{"formula": "Ni1 Pt3 Si4", "sg": "No. 107", "xc": "r2SCAN meta-GGA", "electronic density of states near the Fermi level (within about 0.4 eV) [states/eV per atom]": 0.202}
{"formula": "Fe3 Sn1", "sg": "No. 225", "case": "neutral Fe antisite on the Sn site, 32-atom cell", "xc": "r2SCAN meta-GGA", "electronic density of states near the Fermi level (within about 0.4 eV) [states/eV per atom]": 0.691, "spin polarisation in the vicinity of the Fermi level [%]": -50.55, "net spin magnetic moment per cell [μ_B]": 62.84, "highest spin moment of any atom [μ_B]": 2.843}